Computed values

the scandium nickel platinum selenide Sc4Ni3PtSe14 in No. 166 was studied in DFT-LDA (remark: doubtful: it includes the strain energy of another functional's geometry), where its formation energy referenced to the Fd-3m phases of Sc2Ni2Se7 and Sc2Pt2Se7 equals 4.147 meV per atom.
the magnesium gallium germanide Mg2GaGe in No. 11 was studied in DFT-LDA, where its average DOS within approximately ±0.2 eV of the Fermi level equals 0.229 states/eV per atom.
Within PET-OMat-S (machine-learned potential), intermetallic Hf2RhAu3 in No. 99 is found to have a G_VRH of 47.77 GPa, a modulus of elasticity (Hill average) of 130.5 GPa, a C11 of 186.5 GPa, a C12 of 168.0 GPa, a C13 of 121.6 GPa and a C33 of 270.6 GPa.
Within GGA-PBEsol, Li2RaGeTe4 in No. 121 is found to have a V/N of 32.0 Å³ per atom.
Within r²SCAN, substitutional Ru on the Ir site (Ru(Ir)) in iridium dinitride (IrN2) in No. 14 (1 of 12 replaced) is found to have an energy of substitution of 0.04 eV.
intermetallic Ba2PtAl in No. 160 was studied in r²SCAN, where its V/N equals 38.7 Å³ per atom.
the tungsten chromium aluminum carbide WCr3Al2C2 in No. 156 was studied in PET-OMat-S (machine-learned potential) (remark: without LO-TO splitting), where its highest-frequency Γ mode without LO–TO splitting equals 647 cm-1.
intermetallic TiRh2Ni in No. 123 was studied in GGA-PBEsol, where its average DOS within approximately ±0.4 eV of the Fermi level equals 0.883 states/eV per atom.
Co2Pd3Ni4 in C2/m was studied in GGA-PBEsol (remark: without LO-TO splitting), where its highest-frequency Γ mode without LO–TO splitting equals 263 cm-1.
SrRhPdP2 in I-4m2 was studied in r2SCAN+SOC, where its average DOS within approximately ±0.4 eV of the Fermi level equals 0.566 states/eV per atom.
intermetallic Rh3Sn(10-10) in No. 194 (d_slab = 9.6 Å) was studied in HSE, where its average DOS within approximately ±0.2 eV of the Fermi level equals 0.545 states/eV per atom.
Within HSE, Y6BS5 in No. 12 is found to have an average DOS within approximately ±0.4 eV of the Fermi level of 0.280 states/eV per atom.